At the PBE level, a Li dopant on a Pb site in Eu1 Pb1 S2 [R-3m, no. 166] (25% Li) shows a total spin magnetic moment of the cell of 27 μB and a maximum site-projected spin moment of 6.479 μB.
According to PBEsol, a Hf dopant on an In site (site 1 of 2) in Al1 In2 P3 [P3m1, no. 156] (1 in 8) (remark: doubtful: the moment doesn't fit the electron count, so bands are partly filled on this k-mesh) has a total spin magnetic moment of the cell of 0.663 μB and a maximum site-projected spin moment of 0.258 μB.
According to r2SCAN0, a Mn dopant on a Si site in Ge3 Si1 [P3m1, no. 156] (1 in 9) has a total spin magnetic moment of the cell of 3 μB and a maximum site-projected spin moment of 4.095 μB.
At the PBEsol level, Sb substituting for Hf in Mg2HfSiO6 [R3] (1 in 4) shows a total spin magnetic moment of the cell of 1 μB and a maximum site-projected spin moment of 0.243 μB.
According to PBEsol, a Ta dopant on a Hf site (site 2 of 2) in Hf3 O8 Zr1 [P-4m2, no. 115] (1 in 12) has a total spin magnetic moment of the cell of 0.943 μB.
According to revPBE, a neutral missing H atom in H2 Sr1 [Fm-3m, no. 225] (24-atom cell) (remark: doubtful: the moment doesn't fit the electron count, so bands are partly filled on this k-mesh) has a total spin magnetic moment of the cell of 0.778 μB and a maximum site-projected spin moment of 0.021 μB.
At the PBE level, a Sb dopant on a Sn site (site 3 of 3) in Hf1 S8 Sn3 [Cm, no. 8] (1 in 6) (remark: doubtful: the moment doesn't fit the electron count, so bands are partly filled on this k-mesh) shows a total spin magnetic moment of the cell of 0.555 μB and a maximum site-projected spin moment of 0.076 μB.
According to r2SCAN, a Pb dopant on a Ga site (site 3 of 3) in Al1 As2 Ga3 P2 [P1, no. 1] (1 in 12) has a total spin magnetic moment of the cell of 1 μB and a maximum site-projected spin moment of 0.114 μB.
According to PBE, a neutral Al-on-P antisite (next to 3 Al and 1 In) in InAl4P3As2 [R3m] (40-atom cell) (remark: doubtful) has a total spin magnetic moment of the cell of 0.216 μB and a maximum site-projected spin moment of 0.028 μB.
According to vdW-DF-C09, a neutral H interstitial in W2Mo2Se7Te [P3m1] (36-atom cell) (remark: doubtful) has a total spin magnetic moment of the cell of 0.013 μB and a maximum site-projected spin moment of 0.003 μB.
At the PBE level, a neutral missing Ge atom in Ge1 Si1 [P3m1, no. 156] (36-atom cell) (remark: doubtful) shows a total spin magnetic moment of the cell of 0.490 μB and a maximum site-projected spin moment of 0.091 μB.
At the LAK level, Sb substituting for C in α-cristobalite-like CO2 [P41212] (25% Sb) shows a total spin magnetic moment of the cell of 1 μB and a maximum site-projected spin moment of 0.246 μB.
At the PBE+U level, a Nb dopant on a Mo site in Mn1 Mo1 O4 [P2/c, no. 13] (1 in 4) (remark: not the ground state; doubtful) shows a total spin magnetic moment of the cell of 15 μB.
According to r2SCAN+rVV10, a neutral missing Sb atom in schafarzikite-type NiSb2O4 (28-atom cell) (remark: not the ground state) has a total spin magnetic moment of the cell of 5.003 μB and a maximum site-projected spin moment of 1.209 μB.
According to optB86b-vdW, a Pb dopant on a Li site in Cl1 Li1 [R-3m, no. 166] (under +1% of biaxial strain in the (111) plane, 1 in 16) has a total spin magnetic moment of the cell of 1 μB and a maximum site-projected spin moment of 0.433 μB.
According to vdW-DF-C09, a Ga dopant on a Si site in O3 Si1 Zn1 [R32, no. 155] (1 in 8) (remark: doubtful) has a total spin magnetic moment of the cell of 0.007 μB and a maximum site-projected spin moment of 0.001 μB.